[r2SCAN] trigonal RuCa2SrH8 [P-3m1, #164]: magnetic moment = 0.00 μB/atom
[r2SCAN] Fe3PdSb4 [P63/mmc]: formation energy = -0.03 eV/atom
[r2SCAN] hexagonal GaPtFe [P63/mmc, #194]: volume = 14.3 Å³/atom
[r2SCAN] cubic TmK3Sb2 [Ia-3, #206]: formation energy = -0.78 eV/atom
[r2SCAN] tetragonal Ni5LaSr9O20 [I4, #79]: density = 5.76 g/cm³, energy above competing phases = 27 meV/atom, cohesive energy = 5.16 eV/atom, states at Fermi level = 0.24 per eV per atom
[r2SCAN] K2Pr2Sb2O [I4/mmm]: density = 4.53 g/cm³, energy above competing phases = 59 meV/atom, states at Fermi level = 0.16 per eV per atom
[r2SCAN] SrMn3HfN5 [R3m]: formation energy = -0.84 eV/atom
[r2SCAN] tetragonal Ni4Cr3V9 [P-42m, #111]: bulk modulus = 189 GPa
[r2SCAN] tetragonal Ni2Ta5C5 [I4/mmm, #139]: bulk modulus = 295 GPa
[r2SCAN] 3R-RhAgO2: density = 7.91 g/cm³, cohesive energy = 4.22 eV/atom
[r2SCAN+rVV10] orthorhombic Mg3O2S [Pmc21, #26]: volume = 13.7 Å³/atom
[r2SCAN] hexagonal Fe9Lu2B [P6/mmm, #191]: volume = 13.6 Å³/atom
[r2SCAN+U] TiTc2O6 [Pbcn]: shear modulus = 90 GPa, Young's modulus = 239 GPa
[r2SCAN+U] orthorhombic TiTbLa2O6 [Ibca, #73] (remark: 4f levels left out): calculated band gap = 1.29 eV
[r2SCAN+rVV10] Ga2AlSbTe6 [Cm]: magnetic moment = 0.00 μB/atom
[r2SCAN] orthorhombic In3La2N5 [Cmc21, #36]: calculated least direct gap = 1.06 eV